Simulation summary

Q: What does r2SCAN+rVV10 with HSE06 band edges give for the zinc-blende AgI(100)/monoclinic CuNbO3(110) heterojunction?
A: The valence offset (film less substrate) is 0.901 eV and the conduction offset (film less substrate) is 0.936 eV.

Q: What does r2SCAN+rVV10 with HSE06 band edges give for hexagonal WC(10-11) on a β-Li3Sb(110) substrate, fit 2 (remark: this method failed a lab check: a barrier's change between two metals on one substrate)?
A: The electron barrier is 0.538 eV and the hole barrier is 0.490 eV.

Q: What does r²SCAN give for Ti4GeSi3 in P21/m?
A: The formation energy is -0.75 eV per atom.

Task: estimate the r2SCAN+rVV10 result for Fm-3m BaF2(111) on P-3m1 Mg3Sb2(0001).
Answer: work of separation 1.16 J/m², shortest distance across 1.98 Å and interface dipole -1.86 eV

Q: What does r2SCAN+rVV10 give for cubic BaS(100) covered by face-centered cubic Au(100)?
A: The shortest distance across is 2.70 Å and the interface dipole is 2.31 eV.

Task: estimate the r2SCAN+rVV10 with HSE06 band edges result for the NaCl-type NaI(110)/tetragonal HgCdTe2(100) [zincblende (110)] heterojunction, fit 4.
Answer: valence offset (film less substrate) -1.68 eV and conduction offset (film less substrate) 2.35 eV

Task: estimate the r2SCAN+rVV10 result for monoclinic ZrS3(001) covered by monoclinic HfS3(001).
Answer: work of separation 0.338 J/m², shortest distance across 3.61 Å and interface dipole -0.00491 eV

Q: What does HSE give for Y3CuGeS7 in P63?
A: The calculated band gap is 2.86 eV.
When it is measured, the band gap is 2.12 eV (hexagonal, approximate value).

Task: estimate the r²SCAN result for Bi2In2O7 in Fd-3m.
Answer: density 8.34 g/cm³, energy above competing phases 285 meV/atom, cohesive energy 3.82 eV/atom and states at Fermi level 0.48 per eV per atom

Q: What does a dielectric-dependent hybrid with spin–orbit coupling give for the β-Ga1.5Al0.5O3/β-Ga0.5Al1.5O3 interface, (010) orientation, at the in-plane lattice constant of β-Al0.25Ga1.75O3 (remark: this method failed a lab check: barrier for holes)?
A: The hole barrier from the first layer into the second is 0.199 eV.

Task: estimate the r2SCAN+rVV10 result for cubic CuI(111)B covered by hexagonal Ti(0001), fit 3 (remark: this method failed a lab check: work of separation).
Answer: work of separation 2.45 J/m²

Task: estimate the r²SCAN result for a-ZrO2 covered by Ir3Ta (remark: a learned potential made the glass).
Answer: work function of the parted electrode 4.60 eV and unrelaxed work of separation 2.77 J/m²

Task: estimate the r2SCAN+rVV10 with HSE06 band edges result for the cubic NaBr(100)/tetragonal AlInP2(100) [zincblende (110)] heterojunction.
Answer: valence offset (film less substrate) -1.86 eV and conduction offset (film less substrate) 1.29 eV

Q: What does r2SCAN+rVV10 give for cubic ZnS(100) covered by monoclinic TaTe2(20-1)?
A: The shortest distance across is 2.87 Å and the interface dipole is -0.457 eV.

Q: What does r²SCAN give for ZrTaN2 in P63/mmc?
A: The bulk modulus is 306 GPa.

Task: estimate the r2SCAN+rVV10 result for Fm-3m YH2(110) on Fm-3m MgO(100).
Answer: shortest distance across 2.42 Å and interface dipole 0.227 eV